At the hybrid DFT (HSE06) level, Ca on Hf's site next to Si on Hf's site in monoclinic HfO2 [P21/c] (charge -1, spin 1/2, about C1 symmetry, nucleus: Hf with 7 O at 2.05 to 2.23 Å, 3.1 Å from the atom with the most spin) (remark: this charge is never the stable one; the isotropic part lacks core polarization) shows an isotropic ¹⁷⁷Hf hyperfine coupling a of -9.29 MHz and an axial ¹⁷⁷Hf hyperfine coupling b (A∥ = a + 2b) of -0.46 MHz.
At the DD-PBE0 on HSE06 geometries level, a zinc–nitrogen defect pair (Zn_In–N_O) in bixbyite indium sesquioxide (charge +3, spin 1/2, on the In site with 6 O at a mean 2.19 Å, about C1 symmetry, nucleus: In with 6 O at 2.11 to 2.36 Å, 3.43 Å from the atom with the most spin) shows a quadrupole coupling eQVzz/h of ¹¹⁵In of 255 MHz and a net spin on the atom (in its Voronoi cell) of 0.005 electrons.
At the hybrid DFT (HSE06) level, Ge on Al's site next to Mg on Al's site in alpha-Al2O3 [R-3c] (charge -1, spin 1/2, about C3 symmetry, nucleus: Al with 6 O at 1.84 to 1.99 Å, 3.5 Å from the atom with the most spin, mean of 3 alike) (remark: this charge is never the stable one) shows a quadrupole coupling eQVzz/h of ²⁷Al of 2.28 MHz, a field-gradient asymmetry η of 0.32, a net spin on the atom (in its Voronoi cell) of 0.002 electrons, a net s spin on the atom (in its PAW sphere) of 0.001 electrons, a net p spin on the atom (in its PAW sphere) of 0.001 electrons and a net d spin on the atom (in its PAW sphere) of 0.001 electrons.
At the DFT (r2SCAN) level, an O atom (bonded to 4 In; 3.90 Å from the defect) at interstitial H (charge +1; as a hydroxyl; nearest metals In at 2.3 Å, In at 2.5 Å, In at 2.8 Å, In at 2.8 Å and In at 2.8 Å) in a-InGaO (In:Ga = 2:1) (remark: such values missed their lab check; a learned potential made the glass) shows a quadrupole coupling C_Q of ¹⁷O of -3.44 MHz and a field-gradient asymmetry η of 0.79.
At the PBEsol + SOC + Landauer transport level, interstitial C at the Σ27 35.4° asymmetric GB (1 -4 1)/(-11 -4 5) in fcc Ir (MLIP stability rank 18/148 (rank 1 most stable), solute coverage 1.06 atoms/nm²) (remark: the same calculation in r2SCAN missed its lab check on pure metals' clean boundaries) shows a specific resistance added to the clean boundary's of 0.008 fΩ m², a specific resistance of 0.657 fΩ m², a mean electron reflection probability (incident from the (1 -4 1) grain) of 56.1 %, a mean electron reflection probability (incident from the (-11 -4 5) grain) of 55.8 % and a Landauer conductance per area of 0.8515 ×10¹⁵ S/m².
At the r2SCAN molecular dynamics level, the recoil ejection of F from the surface of Si(110), with one H on each top Si atom, then modified (H replaced by F: 4.8 per nm²) (kick along the outward normal to the F atom, which has 1 F-Si bond to the surface and lies 0.01 Å below the highest atom, 1.25 nm² cell at 0 K, one trajectory after a recoil of 7.096 eV) shows a kinetic energy of the F along the normal (at 6.57 fs) of 5.73 eV, a kinetic energy of the F along the normal (at 14.18 fs) of 3.90 eV, a kinetic energy of the F along the normal (at 23.05 fs) of 2.52 eV, a kinetic energy of the F along the normal (at 33.55 fs) of 1.62 eV, a kinetic energy of the F along the normal (at 47.05 fs) of 1.08 eV and a kinetic energy of the F along the normal (at 63.55 fs) of 0.79 eV.
According to DFT (LDA), polar orthorhombic Hf0.5Zr0.5O2 (space group 29) with cation-site Sr at 3.12% and compensating O vacancies on 1.56% of the O sublattice (-1% biaxially strained (001) film, disorder represented by a single Zr16Hf15SrO63 SQS, concerted polarization flip, polar and spacer layers exchanging roles) (remark: not checked against measurements) has a switching barrier of 56.4 meV per formula unit, an energy of the reversed state relative to the start, with the dopants left in place of 25.1 meV per formula unit and a spontaneous polarization (half the charge switched along c) of 54.3 μC/cm².
At the r2SCAN+rVV10 level, the band of the rock of CH3 bonded to C (mixed with the rock of CH3 bonded to N; one mode per cell) at the reacting site after the step (O)2Hf(NEtMe)2* + H2O → (O)2Hf(NEtMe)(OH)* + HNEtMe (earlier: Hf(NEtMe)4 binds at O-H and loses NEtMe as HNEtMe, then the grafted group loses NEtMe as HNEtMe to another O-H) on amorphous SiO2 with 4.1 OH per nm² (1.5 nm² cell) (remark: one small patch, and a learned potential made the glass; the product may have lower forms) shows a share of the named motion in the band of 34 %.
At the TASK level, an In vacancy near the pseudomorphic In0.5Ga0.5As/InP(001) interface (8.1 Å deep in In0.5Ga0.5As, measured from interface 1, 4-fold coordinated by As) (remark: one site in one model; a metastable level in HSE06; the same calculation in HSE06 missed its lab check) shows a transition level above valence band of In0.5Ga0.5As (-1/-2) of 0.32 eV.
According to BEEF-vdW on rev-vdW-DF2 geometries, an ordered monolayer of the phosphonic acid C8H19O3P (R-PO(OH)2 → RPO3* + H2, R = octyl) on bare Ta(110) (3.72 molecules per nm², 2 per cell) (remark: this kind of calculation missed its lab check; such changes were mostly too negative) has a change in work function on coating of -2.27 eV.
At the LAK on r2SCAN geometries level, an O atom (bonded to 1 In and 2 Zn; 2.23 Å from the defect) at interstitial H (charge -1; as a hydroxyl; nearest metals Ga at 2.4 Å, Ga at 2.7 Å, Ga at 2.7 Å, Zn at 2.7 Å and Zn at 2.7 Å) in amorphous mixed oxide of indium, gallium and zinc in the atomic proportions 1:3:2 (remark: such values missed their lab check; a learned potential made the glass; metals trap two of the electrons, and in HSE06 such forms are almost never as stable as charge +1; includes a lasting rearrangement of the glass) shows a quadrupole coupling C_Q of ¹⁷O of -2.27 MHz.
At the DFT (r2SCAN) level, a Zn atom (with a share of the trapped electrons; neighbours O at 1.91, 2.00 and 2.12 Å; nearest metal Zn at 2.48 Å; 3.45 Å from the defect) at interstitial H (charge -1; as a hydroxyl; nearest metals Zn at 2.4 Å, Ga at 2.4 Å, Zn at 2.5 Å, Zn at 2.6 Å and Ga at 2.6 Å) in amorphous mixed oxide of indium, gallium and zinc in the atomic proportions 1:3:6 (remark: not checked against measurements; a learned potential made the glass; metals trap two of the electrons, and in HSE06 such forms are almost never as stable as charge +1; includes a lasting rearrangement of the glass; without the cell's charged background, about 0.2 eV higher per unit of positive charge; with the core hole its sign may differ) shows an initial-state Zn 1s binding-energy shift (relative to its element's mean in the defect-free film) of 0.79 eV and an initial-state Zn 1s binding-energy shift (relative to the same atom without the defect) of 0.59 eV.
At the r2SCAN+rVV10 + transition-state theory with a kT/h prefactor level, a Ga dangling bond (backed by three N) near the interface of HfO2 on GaN(0001) (0.7 Å into the GaN from interface 1, the Ga face, (0001), of GaN against HfO2, total charge 0, reaction: Ga• + NH3 → Ga-NH2 + H) (remark: one path at one site in one model; the released atom ends up bonded, not free; the products have a lower arrangement; the end differs between HSE06 and r2SCAN; not checked against measurements) shows a log10 of the zero-point-corrected reverse rate per second (at 125 °C) of 8.5 and a log10 of the zero-point-corrected reverse rate per second (at 400 °C) of 10.5.
At the HSE06 ΔSCF level, an O atom (bonded to 3 Si at 1.80 to 1.86 Å; 4.7 Å from the defect's centre; 4.7 Å into the amorphous SiO2 from the other interface) at an O vacancy (charge +2; 4.6 Å into the amorphous SiO2 from the interface) in a stack of o-phase Hf0.5Zr0.5O2(100) on an amorphous SiO2 layer (remark: atoms' shifts narrowly missed their lab check; one small model of the interface; the alloy is an ordered stand-in; atoms move off their sites; not converged with the cell's size) shows a core-level O 1s binding-energy shift (relative to the same atom without the defect) of 2.71 eV.
According to hybrid DFT (HSE06), a fluorine–iron defect pair (F_i–Fe_Ga) in gallium(III) nitride (net magnetization 3 μB (q = +1), 4 μB (q = 0), metastable geometry for q = +1) (remark: the same atoms are lower as another defect; the pair isn't bound at some charges; one charge would lose its carrier to a band) has a transition level above valence band (+1/0) of -0.02 eV and a transition level below conduction band (+1/0) of 3.24 eV.
According to PBEsol ΔSCF on r2SCAN geometries, a Ti atom (bonded to 5 N at 2.05 to 2.13 Å; 2.2 Å from the defect's centre; 4.2 Å into the electrode from the electrode's outer plane against the amorphous HfO2) at an N vacancy (4.2 Å into the electrode from the electrode's outer plane against the amorphous HfO2) in a stack of MIM capacitor with TiN(001) electrodes, amorphous HfO2 and amorphous SiO2 dielectrics and 1.7 added O per nm² (remark: atoms' shifts narrowly missed their lab check; one small model of the interface; the stack has a lower, rebuilt form) has a core-level Ti 2p3/2 binding energy (from the Fermi level, calibrated to one measured line) of 455.32 eV, a core-level Ti 2p binding-energy shift (relative to the mean line inside the electrode without the defect) of -0.26 eV, an initial-state part of the Ti 2p shift (relative to the mean line inside the electrode without the defect) of -0.30 eV and a final-state (screening) part of the Ti 2p shift (relative to the mean line inside the electrode without the defect) of 0.04 eV.
According to DFT (r2SCAN), S diffusion along the Σ13 (320)[001] symmetric tilt grain boundary in fcc Cu (remark: this method missed its lab check; may depend on the cell's width) has a migration barrier of the S interstitial or interstitialcy (along [001]) of 0.96 eV and a migration barrier of the S interstitial or interstitialcy (along [2-30]) of 1.31 eV.
According to r2SCAN+rVV10, polar orthorhombic HfO2 (space group 29) with cation-site Gd at 6.25% and compensating O vacancies on 1.56% of the O sublattice (ε = +2% (biaxial), (001) film, Hf30Gd2O63 SQS supercell, uniform P reversal along the tetragonal-mediated path) (remark: not checked against measurements; the tetragonal structure is distorted) has a switching barrier of 57.1 meV per formula unit, an energy of the reversed state relative to the start, with the dopants left in place of 21.2 meV per formula unit and a spontaneous polarization (half the charge switched along c) of 42.2 μC/cm².
According to ωB97X-D3(BJ), the gas-phase abstraction Ru(MeCp)2 + O → Ru(cyclo[C(CH2)CHCHCHCH])(MeCp) + OH has a reaction entropy at 298 K and 1 bar of 31.0 J/(mol K) and a zero-point contribution to the reaction enthalpy of -14.4 kJ/mol.
According to DFT (PBEsol), diffusion of the pair of substitutional C and a vacancy on Si sites in bulk fluorite CoSi2 (remark: not checked against measurements) has a migration barrier of 1.37 eV.
According to rev-vdW-DF2, the dissociation of adsorbed HCOOH into adsorbed COOH and H on CH2CHCHCH2-precovered Mo(110) (1.8 CH2CHCHCH2 per nm²) (surface cell area 1.12 nm²) (remark: not checked against measurements; the layer has a lower arrangement that the search missed) has a reaction energy (each species adsorbed separately) of -0.67 eV.
According to LDA on rescaled PBEsol geometries, the (597) surface of NiSi2 (fluorite structure, unreconstructed, terrace ending in a whole Si-Ni-Si layer, vicinal to (111), lowest-energy edge termination in PBEsol at midway chemical potentials, whose least coordinated atom is Si with 5 neighbours, stoichiometric) (remark: not checked against measurements) has a work function of 4.92 eV.
At the collision theory for hard spheres 5 Å across level, the gas-phase abstraction Ir(MeCp)(chd) + F → Ir(cyclo[CH2CHCHCHCHCH])(MeCp) + HF (chd: 1,3-cyclohexadiene) (remark: not checked against measurements; no saddle was found, and the real rate may be far lower) shows a log10 of an upper bound on the rate constant in cm³ molecule⁻¹ s⁻¹ (100 °C, high-pressure limit) of -9.3, a log10 of an upper bound on the rate constant in cm³ molecule⁻¹ s⁻¹ (200 °C, high-pressure limit) of -9.2, a log10 of an upper bound on the rate constant in cm³ molecule⁻¹ s⁻¹ (300 °C, high-pressure limit) of -9.2 and a log10 of an upper bound on the rate constant in cm³ molecule⁻¹ s⁻¹ (400 °C, high-pressure limit) of -9.2.
According to r2SCAN+rVV10, one Ar atom in Ta3N5 (amorphous) (remark: not checked against measurements; a learned potential made the glass; in some cells a lower path may be missing, or what the saddle joins is unconfirmed, or the barrier is only a lower bound for its path) has a barrier to permeation (highest point of the easiest path through the glass, relative to the free gas, median over 5 cells) of 5.70 eV and a barrier to permeation with zero-point energy (highest point of the easiest path through the glass, relative to the free gas, median over 5 cells) of 5.74 eV.
According to DFT (r2SCAN), Ti substituting for Si at the coincidence interface of tetragonal MoSi2(110) with Ti-terminated TiN(111) (one solute atom per 0.71 nm², matched at 4:9 surface cells, rotated by 0.1°, TiN strained by 0.9% and 0.6%) (remark: not checked against measurements; an idealized interface, with no sites tried inside the TiN) has a segregation energy from a substitutional site in bulk MoSi2 (negative if bound) (most stable site) of -0.62 eV.
At the r2SCAN+rVV10 level, a surface Ru atom (bonded to 9 Ru, and to F of the adsorbate; 1.2 Å below the adsorbate-free surface's top heavy atom; one of 2 alike) beside intact adsorbed SF4 on 0.25 ML O(hcp)/Ru(0001)-(2×2) (adsorption density 0.99 nm⁻²) (remark: at best metastable, as a reacted form is lower; a bond of the surface opens) shows a shortest bond length Ru-Ru of 2.56 Å, a longest bond length Ru-Ru of 2.72 Å and a bond length Ru-F (to the adsorbate) of 2.30 Å.
According to r2SCAN+rVV10 on rev-vdW-DF2 geometries, an ordered monolayer of the thiol C6HF5S (R-SH → RS* + ½ H2, R = pentafluorophenyl) on clean TiN(100) (2-molecule cell, 3.2 molecules/nm²) (remark: not checked against measurements) has a reaction energy per molecule (from the uncoated surface and the gas, negative if favourable) of -1.93 eV and a work function of the uncoated surface of 2.79 eV.
At the ωB97X-D3(BJ) level, the homogeneous gas reaction B(CH3)3 + SiHCl → CH3B(CH3)SiHClCH3 (bond insertion) shows a Hirshfeld charge on the B in the product of 0.11 e and a Hirshfeld charge on the Si in the product of 0.28 e.
According to HISS, Si on C's site next to interstitial H in 4H-SiC [P63mc] (on the quasi-cubic site of C, net spin 0 μB at charge +1 and 1 μB at charge 0, in a metastable form at charge 0) (remark: one charge is never the lowest (negative U); from an extrapolated curve; such barriers missed their lab check, and real ones can be far lower) has a classical capture barrier from the configuration-coordinate curves (electron capture at charge +1) of 0.04 eV.
At the r2SCAN + T-matrix and Boltzmann transport level, germanium at the zinc position in zinc(II) selenide (defect conc. 1E20/cm³, charge 0) (remark: this method missed its lab check) shows a mean phonon-defect scattering rate from the mass change alone (0.5 THz) of 0.00023 ns⁻¹, a mean phonon-defect scattering rate from the mass change alone (1 THz) of 0.0054 ns⁻¹, a mean phonon-defect scattering rate from the mass change alone (1.5 THz) of 0.062 ns⁻¹, a mean phonon-defect scattering rate from the mass change alone (2 THz) of 0.49 ns⁻¹ and a mean phonon-defect scattering rate from the mass change alone (3 THz) of 0.64 ns⁻¹.
At the DFT (PBEsol) level, polar orthorhombic (Pca21) Hf0.5Zr0.5O2 with Y on 9.38% of the cation sites and V on 9.38% of the cation sites (stress-free, one quasi-random Hf13Zr13Y3V3O64 cell, uniform polarization reversal through the tetragonal structure) (remark: the same calculation in r2SCAN+rVV10 missed its lab check; the polar phase is strongly distorted; real films switch at far lower fields) shows an intrinsic coercive field from the path's steepest slope (forward) of 13.2 MV/cm and an intrinsic coercive field from the path's steepest slope (backward) of 10.6 MV/cm.
According to HISS, silver at the titanium position in tetragonal strontium titanium oxide (spin magnetic moments of 2 and 1 μB in charge states -1 and -2, respectively) (remark: depends on the cell's size; may include a distortion of the host itself; from an extrapolated curve; such barriers missed their lab check, and real ones can be far lower) has a classical capture barrier from the configuration-coordinate curves (electron capture at charge -1) of 0.29 eV.